Computed values

The (11-20) surface of La2YSc (space group R3m) (5.3 Å film) was studied in GGA-PBEsol, where its work function equals 2.91 eV. Within r2SCAN meta-GGA, CsRb$_3$Ir$_2$Cl$_2$Br$_{10}$ (space group Pmm2) is found to have a mean distance from Rb to its 12 nearest neighbours of 3.693 Å.